Relaxed structures from a DFT study of the etch step (*N)GeF3 + HF(g) → *NH + GeF4(g) (HF breaking the last Ge-N back bond; once the site has reacted with 2 HF; Ge in place of the reacting Si atom; the site also has a dative bond to *NH; the site also has a dative bond to *NH2) on β-Si3N4(0001) with 6.0 NH2 and 6.0 NH per nm²

They can include metastable forms, forms that only their symmetry keeps from distorting, and reference structures, such as a clean host or a free molecule. Many lattices were held, and may come from another functional. Learned potentials proposed many of the starting structures, and made any amorphous part.

A slab (4 F, 1 Ge, 46 H, 68 N and 44 Si atoms), relaxed in r2SCAN+rVV10 with the first 60 atoms held:
163
Lattice="13.1581 0 0 -6.5791 11.3953 0 0 0 25" pbc="T T F"
H 10.907 0.976 6
H 6.859 1.361 6
H 1.971 1.461 6
H 4.328 4.775 6
H 0.28 5.159 6
H 8.55 5.26 6
H -2.251 8.573 6
H 6.859 8.958 6
H 1.971 9.058 6
H 4.546 1.866 6.36
H -0.657 2.727 6.36
H 9.269 3.005 6.359
H -2.033 5.664 6.36
H 5.922 6.525 6.36
H 2.689 6.803 6.359
H 4.546 9.463 6.36
H -0.657 10.323 6.36
H -3.89 10.602 6.359
N 8.772 0 7.197
Si 10.487 0.212 7.197
Si 7.731 1.379 7.197
Si 1.52 2.207 7.197
N -0.203 2.392 7.197
N 4.609 2.426 7.197
N 8.752 2.779 7.197
N 2.193 3.798 7.197
Si 3.908 4.011 7.197
Si 1.152 5.177 7.197
Si 8.099 6.006 7.197
N -1.97 6.225 7.197
N 6.376 6.191 7.197
N 2.173 6.577 7.197
N -4.386 7.597 7.197
Si -2.672 7.809 7.197
Si 7.731 8.975 7.197
Si 1.52 9.804 7.197
N -0.203 9.989 7.197
N 4.609 10.023 7.197
N -4.406 10.375 7.197
N 4.386 0 8.649
N 10.985 1.02 8.649
N 1.97 1.372 8.649
N 6.783 1.406 8.649
Si 5.059 1.591 8.649
Si -1.152 2.42 8.649
Si 9.251 3.586 8.649
N -2.193 3.799 8.649
N 4.406 4.818 8.649
N 0.203 5.205 8.649
N 8.549 5.171 8.649
Si -1.52 5.389 8.649
Si 5.427 6.218 8.649
Si 2.672 7.384 8.649
N 4.386 7.597 8.649
N -2.173 8.617 8.649
N 1.97 8.969 8.649
N 6.782 9.003 8.649
Si 5.059 9.188 8.649
Si -1.152 10.017 8.649
Si -3.908 11.183 8.649
N 8.768 0.011 10.13
Si 10.489 0.204 10.102
Si 7.733 1.4 10.106
Si 1.503 2.209 10.093
N -0.22 2.408 10.092
N 4.626 2.423 10.091
N 8.763 2.796 10.097
Si 3.913 3.999 10.105
Si 1.156 5.201 10.126
Si 8.086 5.997 10.103
N -1.946 6.213 10.094
N 6.359 6.18 10.091
N 2.182 6.598 10.1
N 8.775 7.581 10.128
Si -2.663 7.797 10.103
Si 7.742 8.967 10.096
Si 1.508 9.815 10.098
N -0.215 9.986 10.093
N 4.618 10.017 10.09
N -4.373 10.343 10.074
N 2.188 3.804 10.197
N 2.014 1.295 11.419
Si 5.06 1.579 11.549
Si -1.165 2.409 11.549
Si 2.688 7.433 11.541
N 6.803 9.011 11.548
Si -3.885 11.139 11.531
N 10.99 1.006 11.555
N 6.784 1.44 11.561
Si 9.25 3.604 11.56
N 4.393 4.82 11.562
N 8.533 5.173 11.556
N 0.227 5.25 11.611
Si -1.514 5.393 11.563
Si 5.422 6.228 11.55
N 4.4 7.616 11.632
N -2.17 8.603 11.554
N 1.966 8.993 11.551
Si 5.091 9.203 11.551
Si -1.147 9.993 11.562
N -2.183 3.802 11.651
N -2.172 11.379 11.659
H 2.222 1.794 12.269
N -0.138 2.426 12.923
N 4.462 2.462 12.902
N 8.752 2.73 12.939
H 1.643 3.211 12.943
N 6.434 6.241 12.918
N -2.073 6.258 12.915
N 2.221 6.577 12.938
N -0.141 9.991 12.939
N 4.578 10.07 12.931
N -4.442 10.352 12.931
Si 10.475 0.238 13.028
Si 7.714 1.373 13.025
Si 3.957 4.078 13.049
Si 8.125 6.024 13.014
Si -2.697 7.849 13.027
Si 7.716 8.982 13.029
Si 1.552 9.812 13.026
Si 1.068 5.36 13.12
N 8.769 0.014 13.177
H 0.294 1.549 13.193
N -4.396 7.617 13.179
N 2.167 3.919 13.491
H 9.501 2.697 13.631
H -2.502 5.626 13.594
H 2.971 6.553 13.629
H 6.1 6.927 13.599
H 4.203 9.434 13.635
H -0.513 10.631 13.641
H 4.188 1.837 13.656
H -0.556 2.882 13.728
H -3.868 10.543 13.746
N 6.701 1.309 14.416
F 2.071 1.439 14.41
N 4.442 4.983 14.405
N 8.672 5.19 14.42
N -2.22 8.702 14.438
N 6.715 8.896 14.433
N 2.125 9.005 14.44
N 10.887 1.115 14.457
H 5.424 5.202 14.482
N 0.057 5.381 14.477
H -0.734 6.007 14.454
H 6.061 2.064 14.623
H 8.362 4.239 14.569
H 1.791 8.074 14.643
H -1.24 8.87 14.612
H 6.089 9.672 14.602
H 11.838 1.252 14.768
Ge 2.061 3.027 15.243
H 10.3 0.897 15.252
H 7.14 0.974 15.263
H 3.997 4.856 15.304
H 8.656 5.726 15.277
H -2.724 8.486 15.286
H 7.224 8.665 15.278
H 2.131 9.576 15.275
H 0.493 5.31 15.388
F 0.515 2.656 15.94
F 3.563 2.558 15.999
F 2.143 4.582 16.124

A slab (4 F, 1 Ge, 46 H, 68 N and 44 Si atoms), relaxed in r2SCAN+rVV10 with the first 60 atoms held:
163
Lattice="13.1581 0 0 -6.5791 11.3953 0 0 0 25" pbc="T T F"
H 10.907 0.976 6
H 6.859 1.361 6
H 1.971 1.461 6
H 4.328 4.775 6
H 0.28 5.159 6
H 8.55 5.26 6
H -2.251 8.573 6
H 6.859 8.958 6
H 1.971 9.058 6
H 4.546 1.866 6.36
H -0.657 2.727 6.36
H 9.269 3.005 6.359
H -2.033 5.664 6.36
H 5.922 6.525 6.36
H 2.689 6.803 6.359
H 4.546 9.463 6.36
H -0.657 10.323 6.36
H -3.89 10.602 6.359
N 8.772 0 7.197
Si 10.487 0.212 7.197
Si 7.731 1.379 7.197
Si 1.52 2.207 7.197
N -0.203 2.392 7.197
N 4.609 2.426 7.197
N 8.752 2.779 7.197
N 2.193 3.798 7.197
Si 3.908 4.011 7.197
Si 1.152 5.177 7.197
Si 8.099 6.006 7.197
N -1.97 6.225 7.197
N 6.376 6.191 7.197
N 2.173 6.577 7.197
N -4.386 7.597 7.197
Si -2.672 7.809 7.197
Si 7.731 8.975 7.197
Si 1.52 9.804 7.197
N -0.203 9.989 7.197
N 4.609 10.023 7.197
N -4.406 10.375 7.197
N 4.386 0 8.649
N 10.985 1.02 8.649
N 1.97 1.372 8.649
N 6.783 1.406 8.649
Si 5.059 1.591 8.649
Si -1.152 2.42 8.649
Si 9.251 3.586 8.649
N -2.193 3.799 8.649
N 4.406 4.818 8.649
N 0.203 5.205 8.649
N 8.549 5.171 8.649
Si -1.52 5.389 8.649
Si 5.427 6.218 8.649
Si 2.672 7.384 8.649
N 4.386 7.597 8.649
N -2.173 8.617 8.649
N 1.97 8.969 8.649
N 6.782 9.003 8.649
Si 5.059 9.188 8.649
Si -1.152 10.017 8.649
Si -3.908 11.183 8.649
Si 10.505 0.197 10.11
Si 7.747 1.38 10.095
Si 1.497 2.217 10.108
N -0.228 2.403 10.118
N 4.605 2.412 10.088
N 8.758 2.786 10.087
N 2.193 3.78 10.148
Si 3.916 4.004 10.107
Si 1.155 5.183 10.109
Si 8.072 6.009 10.098
N -1.951 6.234 10.078
N 6.35 6.185 10.096
N 2.176 6.583 10.09
N 8.771 7.59 10.114
Si -2.67 7.809 10.1
Si 7.738 8.971 10.098
Si 1.511 9.801 10.104
N -0.211 9.993 10.089
N 4.631 10.013 10.097
N -4.376 10.363 10.092
N 2.209 11.392 10.131
N 6.818 1.417 11.546
Si 5.109 1.615 11.547
Si -1.248 2.475 11.521
Si 9.203 3.625 11.539
N 8.493 5.181 11.55
Si -1.511 5.426 11.538
N -2.182 8.621 11.544
N 6.802 9.009 11.549
N 4.417 0.031 11.615
H 0.856 0.729 11.644
N 11.02 1.003 11.582
N 1.757 1.232 11.602
N 10.912 3.854 11.578
N 4.376 4.804 11.559
N 0.208 5.187 11.559
Si 5.402 6.191 11.564
Si 2.673 7.393 11.552
N 4.388 7.593 11.634
N 1.951 8.965 11.554
Si 5.086 9.17 11.554
Si -1.153 10.006 11.551
Si -3.836 11.111 11.566
N 4.607 2.485 12.906
N 8.749 2.727 12.917
N 6.404 6.2 12.944
N -2.023 6.286 12.905
N 2.196 6.502 12.923
N -0.153 10.017 12.929
N 4.568 10.034 12.927
N -4.298 10.228 12.926
Si 10.472 0.19 13.042
Si 7.727 1.363 13.023
Si 3.863 4.011 13.038
Si 1.157 5.158 13.033
Si 8.097 6.005 13.023
Si -2.703 7.85 13.034
Si 7.732 8.948 13.022
Si 1.539 9.796 13.023
N -0.412 2.638 13.073
N 8.758 7.58 13.138
N 2.155 3.76 13.221
N 2.19 11.394 13.164
H -0.52 3.596 13.456
H 4.256 1.844 13.615
Ge 1.391 2.096 13.634
H -2.365 5.658 13.63
H 2.947 6.457 13.615
H 4.211 9.398 13.64
H -0.515 10.65 13.64
H -1.027 2.101 13.728
H 9.34 2.944 13.711
H 6.041 6.839 13.651
H -4.216 10.796 13.764
F 0.501 0.512 13.908
F 2.81 1.233 14.347
N 6.749 1.31 14.434
N 4.289 4.915 14.434
N 0.098 5.169 14.386
N 8.661 5.177 14.433
N 6.752 8.917 14.433
N 2.1 8.97 14.421
N 10.99 0.983 14.491
H -0.513 5.965 14.503
N -2.172 8.493 14.531
H 6.082 2.044 14.622
H 5.261 5.103 14.63
H 1.81 8.017 14.583
H -1.183 8.705 14.583
H 6.2 9.745 14.611
H 8.162 4.349 14.729
H 11.855 0.673 14.92
H -2.691 9.271 14.914
H 10.292 1.206 15.184
H 8.827 5.79 15.223
H 7.171 0.949 15.277
H 3.756 4.692 15.269
H 0.509 4.872 15.263
H 7.26 8.647 15.266
H 2.13 9.505 15.278
F 0.896 2.543 15.361
H 1.795 3.437 16.131
F 2.286 4.145 16.567

A slab (4 F, 1 Ge, 46 H, 68 N and 44 Si atoms), relaxed in r2SCAN+rVV10 with the first 60 atoms held:
163
Lattice="13.1581 0 0 -6.5791 11.3953 0 0 0 25" pbc="T T F"
H 10.907 0.976 6
H 6.859 1.361 6
H 1.971 1.461 6
H 4.328 4.775 6
H 0.28 5.159 6
H 8.55 5.26 6
H -2.251 8.573 6
H 6.859 8.958 6
H 1.971 9.058 6
H 4.546 1.866 6.36
H -0.657 2.727 6.36
H 9.269 3.005 6.359
H -2.033 5.664 6.36
H 5.922 6.525 6.36
H 2.689 6.803 6.359
H 4.546 9.463 6.36
H -0.657 10.323 6.36
H -3.89 10.602 6.359
N 8.772 0 7.197
Si 10.487 0.212 7.197
Si 7.731 1.379 7.197
Si 1.52 2.207 7.197
N -0.203 2.392 7.197
N 4.609 2.426 7.197
N 8.752 2.779 7.197
N 2.193 3.798 7.197
Si 3.908 4.011 7.197
Si 1.152 5.177 7.197
Si 8.099 6.006 7.197
N -1.97 6.225 7.197
N 6.376 6.191 7.197
N 2.173 6.577 7.197
N -4.386 7.597 7.197
Si -2.672 7.809 7.197
Si 7.731 8.975 7.197
Si 1.52 9.804 7.197
N -0.203 9.989 7.197
N 4.609 10.023 7.197
N -4.406 10.375 7.197
N 4.386 0 8.649
N 10.985 1.02 8.649
N 1.97 1.372 8.649
N 6.783 1.406 8.649
Si 5.059 1.591 8.649
Si -1.152 2.42 8.649
Si 9.251 3.586 8.649
N -2.193 3.799 8.649
N 4.406 4.818 8.649
N 0.203 5.205 8.649
N 8.549 5.171 8.649
Si -1.52 5.389 8.649
Si 5.427 6.218 8.649
Si 2.672 7.384 8.649
N 4.386 7.597 8.649
N -2.173 8.617 8.649
N 1.97 8.969 8.649
N 6.782 9.003 8.649
Si 5.059 9.188 8.649
Si -1.152 10.017 8.649
Si -3.908 11.183 8.649
Si 10.505 0.197 10.11
Si 7.747 1.38 10.095
Si 1.498 2.217 10.108
N -0.228 2.404 10.117
N 4.606 2.412 10.088
N 8.758 2.786 10.088
N 2.194 3.78 10.148
Si 3.916 4.004 10.107
Si 1.155 5.184 10.109
Si 8.072 6.009 10.098
N -1.951 6.234 10.078
N 6.35 6.185 10.096
N 2.177 6.583 10.09
N 8.771 7.59 10.115
Si -2.67 7.809 10.1
Si 7.737 8.972 10.098
Si 1.512 9.801 10.104
N -0.211 9.992 10.089
N 4.631 10.014 10.097
N -4.376 10.364 10.093
N 2.209 11.392 10.131
N 6.818 1.416 11.546
Si 5.11 1.615 11.547
Si -1.248 2.476 11.521
Si 9.203 3.625 11.54
N 8.494 5.181 11.55
Si -1.509 5.426 11.539
N -2.183 8.621 11.543
N 6.801 9.01 11.549
N 4.418 0.031 11.617
H 0.857 0.729 11.645
N 11.02 1.004 11.582
N 1.757 1.233 11.602
N 10.912 3.855 11.58
N 4.376 4.805 11.557
N 0.209 5.187 11.559
Si 5.402 6.192 11.563
Si 2.673 7.394 11.554
N 4.388 7.593 11.636
N 1.952 8.966 11.554
Si 5.086 9.171 11.554
Si -1.152 10.005 11.552
Si -3.835 11.111 11.566
N 4.609 2.486 12.905
N 8.748 2.729 12.918
N 6.404 6.199 12.944
N -2.02 6.287 12.906
N 2.192 6.504 12.924
N -0.152 10.014 12.93
N 4.569 10.035 12.927
N -4.298 10.228 12.927
Si 10.473 0.191 13.041
Si 7.727 1.364 13.023
Si 3.864 4.013 13.037
Si 1.158 5.158 13.033
Si 8.096 6.005 13.023
Si -2.703 7.85 13.034
Si 7.732 8.949 13.022
Si 1.54 9.798 13.022
N -0.41 2.636 13.071
N 8.757 7.581 13.137
N 8.77 0 13.163
N 2.158 3.761 13.22
H -0.52 3.595 13.453
H 4.259 1.846 13.616
Ge 1.395 2.098 13.631
H -2.356 5.659 13.634
H 2.943 6.461 13.618
H 4.211 9.399 13.639
H -0.515 10.647 13.641
H -1.023 2.098 13.726
H 9.328 2.956 13.717
H 6.04 6.838 13.651
H -4.215 10.796 13.765
F 0.507 0.514 13.907
F 2.812 1.238 14.353
N 6.75 1.309 14.434
N 4.291 4.917 14.431
N 0.101 5.162 14.387
N 8.657 5.18 14.435
N 6.753 8.919 14.433
N 2.105 8.977 14.421
N 10.995 0.981 14.489
H -0.504 5.959 14.526
N -2.175 8.494 14.532
H 6.081 2.04 14.628
H 5.264 5.105 14.621
H 1.809 8.028 14.6
H -1.186 8.702 14.587
H 6.202 9.747 14.61
H 8.146 4.362 14.738
H 11.859 0.669 14.918
H -2.694 9.275 14.911
H 10.3 1.212 15.183
H 8.829 5.797 15.22
H 7.169 0.938 15.274
H 3.77 4.674 15.27
H 0.492 4.818 15.255
H 7.262 8.65 15.266
H 2.166 9.52 15.271
F 0.895 2.55 15.358
H 1.852 3.378 16.141
F 2.386 4.041 16.593

A slab (3 F, 1 Ge, 45 H, 68 N and 44 Si atoms), relaxed in r2SCAN+rVV10 with the first 60 atoms held:
161
Lattice="13.1581 0 0 -6.5791 11.3953 0 0 0 25" pbc="T T F"
H 10.907 0.976 6
H 6.859 1.361 6
H 1.971 1.461 6
H 4.328 4.775 6
H 0.28 5.159 6
H 8.55 5.26 6
H -2.251 8.573 6
H 6.859 8.958 6
H 1.971 9.058 6
H 4.546 1.866 6.36
H -0.657 2.727 6.36
H 9.269 3.005 6.359
H -2.033 5.664 6.36
H 5.922 6.525 6.36
H 2.689 6.803 6.359
H 4.546 9.463 6.36
H -0.657 10.323 6.36
H -3.89 10.602 6.359
N 8.772 0 7.197
Si 10.487 0.212 7.197
Si 7.731 1.379 7.197
Si 1.52 2.207 7.197
N -0.203 2.392 7.197
N 4.609 2.426 7.197
N 8.752 2.779 7.197
N 2.193 3.798 7.197
Si 3.908 4.011 7.197
Si 1.152 5.177 7.197
Si 8.099 6.006 7.197
N -1.97 6.225 7.197
N 6.376 6.191 7.197
N 2.173 6.577 7.197
N -4.386 7.597 7.197
Si -2.672 7.809 7.197
Si 7.731 8.975 7.197
Si 1.52 9.804 7.197
N -0.203 9.989 7.197
N 4.609 10.023 7.197
N -4.406 10.375 7.197
N 4.386 0 8.649
N 10.985 1.02 8.649
N 1.97 1.372 8.649
N 6.783 1.406 8.649
Si 5.059 1.591 8.649
Si -1.152 2.42 8.649
Si 9.251 3.586 8.649
N -2.193 3.799 8.649
N 4.406 4.818 8.649
N 0.203 5.205 8.649
N 8.549 5.171 8.649
Si -1.52 5.389 8.649
Si 5.427 6.218 8.649
Si 2.672 7.384 8.649
N 4.386 7.597 8.649
N -2.173 8.617 8.649
N 1.97 8.969 8.649
N 6.782 9.003 8.649
Si 5.059 9.188 8.649
Si -1.152 10.017 8.649
Si -3.908 11.183 8.649
N 8.777 0.007 10.128
Si 10.497 0.201 10.108
Si 7.74 1.394 10.102
Si 1.519 2.217 10.088
N -0.214 2.406 10.104
N 4.631 2.418 10.093
N 8.773 2.793 10.101
N 2.198 3.807 10.13
Si 3.922 3.997 10.108
Si 1.165 5.188 10.086
Si 8.083 6.003 10.099
N -1.962 6.212 10.094
N 6.355 6.176 10.098
N 2.174 6.598 10.101
N 8.77 7.588 10.113
Si -2.672 7.801 10.102
Si 7.737 8.974 10.099
Si 1.508 9.813 10.098
N -0.214 9.985 10.092
N 4.62 10.01 10.097
N -4.39 10.367 10.096
N 2.02 1.352 11.453
N 0.208 5.198 11.537
N 8.554 5.182 11.549
N 6.794 8.979 11.546
N 10.999 1.004 11.575
N 6.795 1.429 11.552
Si 5.073 1.576 11.554
Si -1.155 2.414 11.553
Si 9.249 3.605 11.564
N 4.396 4.795 11.572
Si -1.513 5.401 11.558
Si 5.413 6.196 11.566
Si 2.663 7.421 11.557
N -2.177 8.601 11.553
N 1.963 8.99 11.55
Si 5.085 9.174 11.553
Si -1.156 9.99 11.558
Si -3.892 11.181 11.55
N -2.174 11.38 11.646
N -2.175 3.799 11.692
N 4.381 7.59 11.656
H 2.255 1.995 12.208
H 0.299 1.347 12.94
N 4.543 2.427 12.938
N 8.737 2.733 12.94
Si 1.182 5.18 12.941
N 6.435 6.202 12.933
N -0.152 9.989 12.938
N 4.592 10.052 12.936
N -4.475 10.384 12.948
Si 10.459 0.2 13.032
Si 7.71 1.365 13.018
N -0.178 2.25 13.044
Si 8.131 6.032 13.005
N -1.989 6.262 12.953
N 2.127 6.586 12.962
Si -2.672 7.839 13.045
Si 7.719 8.977 13.023
Si 1.539 9.806 13.021
N 8.758 0.006 13.148
Si 3.916 4.014 13.054
N -4.38 7.623 13.126
N 2.211 3.854 13.215
H 4.127 1.797 13.62
H -2.486 5.653 13.609
H 2.91 6.485 13.615
H 6.078 6.841 13.643
H 4.215 9.418 13.642
H -0.511 10.636 13.64
H -0.925 2.111 13.736
H 9.44 2.783 13.672
H -4.411 10.967 13.779
N 6.725 1.286 14.427
N 0.222 4.838 14.422
H -0.789 4.902 14.374
N 4.38 4.914 14.443
N 8.725 5.223 14.414
N 6.748 8.884 14.443
N 2.135 9.019 14.434
N 10.862 1.008 14.506
F 2.105 1.436 14.514
N -2.196 8.538 14.533
H 6.048 2.017 14.596
Ge 1.244 3.014 14.581
H 8.33 4.321 14.643
H 5.36 5.078 14.622
H 1.832 8.079 14.639
H -1.212 8.76 14.615
H 6.1 9.634 14.636
H -2.741 9.328 14.852
H 11.739 0.926 15.007
H 10.107 1.083 15.172
H 0.521 5.365 15.24
H 8.793 5.813 15.234
H 7.174 0.982 15.279
H 3.874 4.636 15.279
H 7.258 8.622 15.278
H 2.171 9.591 15.267
F -0.007 2.349 15.657
F 2.166 3.67 15.962

A slab (46 H, 68 N and 44 Si atoms), relaxed in r2SCAN+rVV10 with the first 60 atoms held:
158
Lattice="13.1581 0 0 -6.5791 11.3953 0 0 0 25" pbc="T T F"
H 10.907 0.976 6
H 6.859 1.361 6
H 1.971 1.461 6
H 4.328 4.775 6
H 0.28 5.159 6
H 8.55 5.26 6
H -2.251 8.573 6
H 6.859 8.958 6
H 1.971 9.058 6
H 4.546 1.866 6.36
H -0.657 2.727 6.36
H 9.269 3.005 6.359
H -2.033 5.664 6.36
H 5.922 6.525 6.36
H 2.689 6.803 6.359
H 4.546 9.463 6.36
H -0.657 10.323 6.36
H -3.89 10.602 6.359
N 8.772 0 7.197
Si 10.487 0.212 7.197
Si 7.731 1.379 7.197
Si 1.52 2.207 7.197
N -0.203 2.392 7.197
N 4.609 2.426 7.197
N 8.752 2.779 7.197
N 2.193 3.798 7.197
Si 3.908 4.011 7.197
Si 1.152 5.177 7.197
Si 8.099 6.006 7.197
N -1.97 6.225 7.197
N 6.376 6.191 7.197
N 2.173 6.577 7.197
N -4.386 7.597 7.197
Si -2.672 7.809 7.197
Si 7.731 8.975 7.197
Si 1.52 9.804 7.197
N -0.203 9.989 7.197
N 4.609 10.023 7.197
N -4.406 10.375 7.197
N 4.386 0 8.649
N 10.985 1.02 8.649
N 1.97 1.372 8.649
N 6.783 1.406 8.649
Si 5.059 1.591 8.649
Si -1.152 2.42 8.649
Si 9.251 3.586 8.649
N -2.193 3.799 8.649
N 4.406 4.818 8.649
N 0.203 5.205 8.649
N 8.549 5.171 8.649
Si -1.52 5.389 8.649
Si 5.427 6.218 8.649
Si 2.672 7.384 8.649
N 4.386 7.597 8.649
N -2.173 8.617 8.649
N 1.97 8.969 8.649
N 6.782 9.003 8.649
Si 5.059 9.188 8.649
Si -1.152 10.017 8.649
Si -3.908 11.183 8.649
N 8.771 0.006 10.128
Si 10.492 0.202 10.1
Si 7.738 1.397 10.101
Si 1.501 2.215 10.088
N -0.224 2.395 10.099
N 4.629 2.419 10.094
N 8.763 2.797 10.099
Si 3.917 4.001 10.11
Si 1.159 5.191 10.113
Si 8.086 6.002 10.101
N -1.956 6.211 10.096
N 6.362 6.189 10.092
N 2.183 6.593 10.098
N 8.773 7.589 10.132
Si -2.665 7.795 10.1
Si 7.739 8.977 10.1
Si 1.511 9.81 10.098
N -0.214 9.985 10.092
N 4.618 10.012 10.093
N -4.385 10.362 10.086
N 2.196 3.801 10.155
N 2.023 1.326 11.436
Si 5.071 1.575 11.546
Si -3.887 11.163 11.54
N 10.985 1.003 11.556
N 6.791 1.428 11.556
Si -1.16 2.405 11.569
Si 9.257 3.606 11.561
N 4.421 4.801 11.569
N 0.223 5.226 11.576
N 8.542 5.179 11.557
Si -1.498 5.39 11.561
Si 5.422 6.213 11.555
Si 2.674 7.412 11.552
N 4.393 7.604 11.645
N -2.169 8.601 11.553
N 1.963 8.984 11.55
N 6.802 9.031 11.559
Si 5.082 9.192 11.556
Si -1.147 9.992 11.556
N -2.179 3.801 11.663
N -2.171 11.376 11.66
H 2.387 1.952 12.143
N 4.489 2.436 12.912
N 8.755 2.729 12.94
N 6.44 6.246 12.922
N -2.032 6.258 12.933
N 2.174 6.566 12.948
N -0.149 9.993 12.941
N 4.567 10.06 12.938
Si 10.465 0.23 13.019
Si 7.722 1.369 13.012
N -0.198 2.361 12.97
Si 8.129 6.032 13.009
Si -2.68 7.837 13.02
Si 7.725 8.992 13.029
Si 1.545 9.803 13.018
N -4.424 10.377 12.966
Si 3.932 4.052 13.057
Si 1.13 5.215 13.058
N 8.76 0.002 13.173
H 0.372 1.554 13.181
N -4.383 7.626 13.181
H 1.81 3.04 13.412
N 2.245 3.948 13.354
H 9.512 2.668 13.623
H -2.463 5.625 13.609
H 2.935 6.522 13.625
H 6.098 6.925 13.605
H 4.165 9.425 13.628
H -0.506 10.659 13.627
H 4.263 1.808 13.675
H -0.375 3.006 13.73
H -3.687 10.343 13.671
N 6.709 1.323 14.42
N 4.493 4.91 14.438
N 0.094 5.133 14.435
N 8.684 5.197 14.418
N -2.23 8.731 14.43
N 6.717 8.895 14.431
N 2.114 8.992 14.435
N 10.838 1.105 14.466
H 8.391 4.236 14.534
H 5.471 5.133 14.544
H -0.628 5.831 14.541
H 6.134 2.139 14.585
H 1.796 8.045 14.587
H -1.244 8.9 14.575
H 6.063 9.652 14.577
H 11.79 1.362 14.671
H 10.371 0.743 15.288
H 7.211 1.074 15.263
H 4.038 4.678 15.309
H 0.583 4.954 15.303
H 8.603 5.72 15.28
H -2.677 8.407 15.279
H 7.224 8.687 15.282
H 2.051 9.544 15.281

A slab (46 H, 68 N and 44 Si atoms), relaxed in r2SCAN+rVV10 with the first 60 atoms held:
158
Lattice="13.1581 0 0 -6.5791 11.3953 0 0 0 25" pbc="T T F"
H 10.907 0.976 6
H 6.859 1.361 6
H 1.971 1.461 6
H 4.328 4.775 6
H 0.28 5.159 6
H 8.55 5.26 6
H -2.251 8.573 6
H 6.859 8.958 6
H 1.971 9.058 6
H 4.546 1.866 6.36
H -0.657 2.727 6.36
H 9.268 3.005 6.359
H -2.033 5.664 6.36
H 5.922 6.525 6.36
H 2.69 6.803 6.359
H 4.546 9.463 6.36
H -0.657 10.323 6.36
H -3.89 10.602 6.359
N 8.772 0 7.197
Si 10.487 0.212 7.197
Si 7.731 1.378 7.197
Si 1.52 2.207 7.197
N -0.203 2.392 7.197
N 4.609 2.426 7.197
N 8.752 2.779 7.197
N 2.193 3.798 7.197
Si 3.908 4.011 7.197
Si 1.152 5.177 7.197
Si 8.099 6.006 7.197
N -1.97 6.225 7.197
N 6.376 6.19 7.197
N 2.173 6.577 7.197
N -4.386 7.597 7.197
Si -2.672 7.809 7.197
Si 7.731 8.975 7.197
Si 1.52 9.804 7.197
N -0.203 9.989 7.197
N 4.609 10.023 7.197
N -4.406 10.375 7.197
N 4.386 0 8.649
N 10.985 1.02 8.649
N 1.97 1.372 8.649
N 6.782 1.406 8.649
Si 5.059 1.591 8.649
Si -1.152 2.42 8.649
Si 9.251 3.586 8.649
N -2.193 3.798 8.649
N 4.406 4.818 8.649
N 0.203 5.205 8.649
N 8.549 5.171 8.649
Si -1.52 5.39 8.649
Si 5.427 6.218 8.649
Si 2.672 7.384 8.649
N 4.386 7.597 8.649
N -2.173 8.617 8.649
N 1.97 8.969 8.649
N 6.782 9.003 8.649
Si 5.059 9.188 8.649
Si -1.152 10.017 8.649
Si -3.908 11.183 8.649
N 8.77 0.004 10.126
Si 10.491 0.202 10.101
Si 7.74 1.395 10.1
Si 1.5 2.216 10.089
N -0.224 2.392 10.101
N 4.63 2.419 10.095
N 8.762 2.797 10.098
Si 3.919 4.001 10.111
Si 1.16 5.189 10.112
Si 8.086 6.003 10.101
N -1.954 6.212 10.097
N 6.362 6.19 10.092
N 2.183 6.592 10.097
N 8.773 7.59 10.131
Si -2.664 7.795 10.101
Si 7.738 8.978 10.101
Si 1.51 9.809 10.098
N -0.214 9.984 10.092
N 4.618 10.012 10.094
N -4.389 10.367 10.089
N 2.197 3.801 10.154
N 2.031 1.339 11.446
Si 5.077 1.573 11.544
Si 2.676 7.412 11.55
N 1.96 8.981 11.55
Si -3.886 11.167 11.542
N 10.977 1.003 11.555
N 6.795 1.422 11.555
Si -1.167 2.403 11.573
Si 9.253 3.605 11.561
N 4.424 4.803 11.57
N 0.225 5.219 11.576
N 8.54 5.179 11.556
Si -1.499 5.388 11.562
Si 5.423 6.216 11.554
N 4.393 7.605 11.644
N -2.168 8.6 11.554
N 6.802 9.03 11.559
Si 5.082 9.195 11.558
Si -1.148 9.991 11.556
N -2.184 3.801 11.663
N -2.17 11.377 11.659
H 2.447 1.977 12.117
N 4.502 2.435 12.912
N 8.75 2.729 12.94
N 6.44 6.248 12.922
N -2.03 6.256 12.936
N 2.181 6.557 12.942
N -0.151 9.989 12.943
N 4.565 10.061 12.938
Si 10.465 0.234 13.025
Si 7.724 1.365 13.013
H 0.539 1.681 13.024
N -0.247 2.315 12.998
Si 8.129 6.033 13.009
Si -2.678 7.836 13.021
Si 7.727 8.992 13.029
Si 1.543 9.8 13.017
N -4.418 10.372 12.962
Si 3.955 4.053 13.061
Si 1.141 5.207 13.053
N -4.381 7.625 13.181
N 2.179 11.392 13.17
N 2.265 3.948 13.353
H 9.51 2.66 13.621
H 1.892 3.039 13.572
H -2.476 5.623 13.603
H 2.938 6.528 13.624
H 6.096 6.924 13.606
H 4.17 9.425 13.63
H -0.509 10.651 13.63
H 4.314 1.812 13.688
H -0.233 3.087 13.654
H -3.684 10.345 13.67
N 6.713 1.322 14.424
N 4.522 4.892 14.449
N 0.105 5.108 14.426
N 8.685 5.197 14.416
N -2.23 8.728 14.433
N 6.719 8.898 14.432
N 2.11 8.986 14.434
N 10.825 1.117 14.463
H 8.402 4.234 14.532
H -0.646 5.778 14.514
H 11.77 1.442 14.606
H 6.166 2.154 14.608
H 5.498 5.117 14.566
H 1.781 8.044 14.594
H -1.244 8.889 14.585
H 6.077 9.666 14.576
H 10.399 0.753 15.305
H 7.221 1.054 15.259
H 4.044 4.695 15.317
H 0.582 4.948 15.303
H 8.616 5.718 15.28
H -2.685 8.408 15.279
H 7.23 8.692 15.281
H 2.066 9.542 15.278
